crystal & space group & case & method & calculated band gap [eV] \\
\hline
Hf$_6$FeSn$_2$ & P-62m & - & r2SCAN & 0.00 \\
CoPSe & Pca2$_1$ & - & HSE06 & 1.75 \\
Ag2ZnBr4 & P-42m & - & DSH & 4.46 \\
BaPdZnSb2 & P4/nmm & (110) surface, 4.8 Å film & HSE06 & 0.00 \\
BaSnBi$_2$ & - & thin (001)-oriented layer, slab thickness of about 9 Å, indexed in the ordered cell, Bi atoms nearest the surface replaced with Sb & r2SCAN & 0.00 \\
RbCaCl$_3$ & R3c & (11-20) surface, t$_{film}$ = 15.1 Å & HSE06 & 6.16 \\
PbAt$_2$ & R-3m & free-standing 2D crystal, 3L & HISS+SOC & 1.02 \\
Sn$_4$PSe$_3$ & I4/mmm & (100) surface, t$_{film}$ = 14.5 Å & EV93 & 0.00 \\
YCo$_4$Sn$_2$Ge$_4$ & I-42m & (001) surface, t$_{film}$ = 12.5 Å & HSE12s & 0.00 \\
Sc$_6$GeSe$_2$S$_3$ & C2/m & (010) surface, t$_{film}$ = 16.8 Å & HSEsol & 0.00 \\
Hf$_2$CSe MAX phase & - & (11-20) surface, t$_{film}$ = 6.8 Å & PBEsol & 0.00 \\
Y4Sb2PBi & P4/mmm & - & HSE06 & 0.00 \\